{"formula": "Ta2IrAl3", "sg": "P63/mmc", "xc": "DFT (LDA)", "remark": "doubtful: it includes the strain energy of another functional's geometry", "formation energy per atom [eV/atom]": -0.6}
{"formula": "Mg4Pt2PdAu", "sg": "R-3m", "xc": "DFT (LDA)", "formation energy per atom [eV/atom]": -0.8}
{"formula": "NiAgPd2In2", "sg": "P3m1", "xc": "PET-OMat-S (machine-learned potential)", "formation energy per atom [eV/atom]": -0.3}
{"formula": "Ir3InB", "sg": "R-3m", "xc": "DFT-r2SCAN", "formation energy per atom [eV/atom]": -0.2}
{"formula": "HfW2Sn", "sg": "P21/m", "xc": "DFT-r2SCAN", "formation energy per atom [eV/atom]": 0.0}
{"formula": "CoCu2Al4", "sg": "C2/m", "xc": "DFT-HSE06", "formation energy per atom [eV/atom]": 0.0}
{"formula": "Co3Ni4", "sg": "C2/m", "xc": "DFT (LDA)", "remark": "doubtful: it includes the strain energy of another functional's geometry", "formation energy per atom [eV/atom]": 0.0}
{"formula": "SnPt2O6", "sg": "C2/m", "xc": "SevenNet-l3i5+D3(BJ) (machine-learned potential)", "formation energy per atom [eV/atom]": -0.8}